Within DD-PBE0 on HSE06 geometries, a N dopant on an O site complexed with a N dopant on an O site in hexagonal La$_{2}$O$_{3}$ (spin-1/2 complex with charge -1 and roughly Cs symmetry, on one O site with 6 bonds to La averaging 2.73 Å and another with 4 averaging 2.39 Å) (remark: this charge is never the stable one) is found to have a net spin on all the La atoms of 0.04 electrons, a net spin on all the N atoms of 0.91 electrons and a net spin on all the O atoms of 0.05 electrons.
Within DD-PBE0 on HSE06 geometries, a La dopant on a Zr site complexed with an O vacancy defect in zircon-type ZrSiO$_{4}$ (q = -2, S = 1/2, approximate Cs symmetry) is found to have a net spin on all the La atoms of 0.10 electrons, a net spin on all the O atoms of 0.22 electrons, a net spin on all the Si atoms of 0.12 electrons and a net spin on all the Zr atoms of 0.56 electrons.
A La dopant on a Zr site complexed with a Nb dopant on a Zr site in baddeleyite (ZrO$_{2}$) (q = +1, S = 1/2, approximately C1 symmetry) was studied in PBEsol on HSE06 geometries (remark: a lower, rearranged state exists), where its net spin on all the La atoms equals 0.03 electrons, its net spin on all the Nb atoms equals 0.00 electrons, its net spin on all the O atoms equals 0.99 electrons and its net spin on all the Zr atoms equals -0.02 electrons.